an optimally tuned hybrid with spin-orbit coupling run on Ba2HfO4 [I4/mmm] finished: theoretical band-gap energy = 5.53 eV
DFT-HSE06 run on PbSb2O6-type calcium metaantimonate [P-31m] finished: theoretical band-gap energy = 4.89 eV; vs measured: band gap 3.6 eV (layered structure)